DFT results

- Al2VO4(PO4) (space group C2): r2SCAN ΔH$_{f}$ -2.83 eV/atom
- TaKSiO$_{5}$ (space group No. 33): HSE06 computed E$_{gap}$ 5.75 eV